DFT results

At the HSE06 level, monoclinic TiLi₂Na₂O₄ in C2/m shows a theoretical band gap of 4.19 eV.
According to MS1, orthorhombic Co₂TaTiSi₂ in Amm2 (-3.6% isotropic strain within the (010) plane) has a theoretical band gap of 0.00 eV.
According to HSE06, rhombohedral ordered SrSe₀.₅Te₀.₅ in R3̄m has a theoretical band gap of 2.45 eV.
At the HSE06 level, K2ZnPbO4 in P2/m (on the lattice of K2CdPbO4) shows a theoretical band gap of 2.26 eV.
At the PBEsol level, orthorhombic Ni₂SeO in Fmmm shows a theoretical band gap of 0.00 eV.
According to MS-PBEl, rutile niobium(IV) oxide in P4₂/mnm has a theoretical band gap of 0.00 eV. As measured, NbO2 (I41/a) has a band gap of 0.88 eV.
According to HSE06, monoclinic CoTe₅ in P2/m (remark: doubtful: it relaxed to a cell whose proportions differ from the given one's by over 8%) has a theoretical band gap of 0.00 eV.
According to PBEsol, Pb2CdS3 in P-3m1 has a theoretical band gap of 0.64 eV.
At the PBEsol level, tetragonal AlNi₂Ge in P4/mmm shows a theoretical band gap of 0.00 eV.
At the HSE06+D3(BJ) level, trigonal ordered Hf₀.₅Zr₀.₅S₂ in P3̄m1 (+2.25% isotropic strain within the (0001) plane) shows a theoretical band gap of 1.79 eV.
According to HSEsol+SOC, monoclinic TiZrHfSe₄S₂ in Cm has a theoretical band gap of 0.62 eV.
According to PBE0, cubic CrBa₂SbO₆ in Fm3̄m (-0.75% isotropic strain within the (111) plane) has a theoretical band gap of 3.57 eV.